Simulation summary

crystal; system; functional; remark; ΔE‡ relative to the separated reactants [eV]; ETS − EIS, with the adsorbed state as initial state (IS) [eV]; transition-state destabilization by the inhibitor (positive if raised), inhibited minus uninhibited surface at their respective best sites [eV]
hydroxylated monoclinic HfO2(-111) surface with 2.3 terminal and 2.3 bridging OH groups per nm²; "reaction Ru(tmm)(CO)3 → Ru(tmm)(CO)2* + CO (Ru(tmm)(CO)3 = tricarbonyl(trimethylenemethane)ruthenium) at a full inhibitor layer of (dimethylamino)trimethylsilane (bound by SiMe3(NMe2) + H* → SiC3H9* + C2H7N; 3.1 per nm²), 1.31 nm² cell"; HSE06-D3(BJ)//r2SCAN+rVV10; "not checked against measurements; from a constrained structure, not a true saddle"; 4.35; 4.82; 3.74